Simulation summary

Pca2_1 Hf0.5Zr0.5O2 (110) slab in vacuum (8 cation layers), c as the polar axis, Hf layers alternating with Zr layers, each surface carrying 1 adsorbed NH3 per 37 Å² by r2SCAN on r2SCAN+rVV10 geometries (remark: not checked against measurements; sensitive to the arrangement of H) → magnitude of the vacuum-level step across the film 0.00 eV
a free-standing (010) film of 6 cation layers cut from monoclinic (P21/c) ZrO2, with 1 × (O replaced by NH) on each face per 27 Å² cell by r2SCAN+rVV10 (remark: not checked against measurements; sensitive to the arrangement of H) → magnitude of the vacuum-level step across the film 0.00 eV, change in ionization potential relative to the bare film (from the bulk VBM, averaged over both surfaces) -1.09 eV
freestanding (101)-oriented tetragonal HfO2 (P42/nmc) thin film with a thickness of 5 cation layers, Miller indices referred to a 3.6 × 3.6 × 5.2 Å cell, NH substituted for O, 2 per 45 Å² surface cell on each side by PBEsol on r2SCAN+rVV10 geometries (remark: not checked against measurements; it may have no barrier to the lower form; sensitive to the arrangement of H; only metastable) → magnitude of the vacuum-level step across the film 0.00 eV
isolated slab of 6 cation layers cleaved from bulk brookite TiO2 parallel to (100), top and bottom surfaces each with 1 HCl added per 28 Å², Miller indices of the 9.2 × 5.4 × 5.1 Å cell by PBEsol on r2SCAN+rVV10 geometries (remark: not checked against measurements; sensitive to the arrangement of H) → magnitude of the vacuum-level step across the film 0.01 eV